amorphous InGaZnO4 of low density (5.24 g/cm³), H atom (of a hydroxyl; nearest O at 0.996 and 1.60 Å; its O has In at 2.02 Å (which has 4 O), In at 2.12 Å (5 O)) at interstitial H (charge +1; as a hydroxyl; nearest metals Zn at 2.4 Å, In at 2.5 Å, In at 2.7 Å, In at 2.7 Å and Zn at 3.6 Å); LAK on r2SCAN geometries (remark: such values missed their lab check, which had only other elements; a learned potential made the glass); quadrupole coupling C_Q of ²H 0.196 MHz; field-gradient asymmetry η 0.11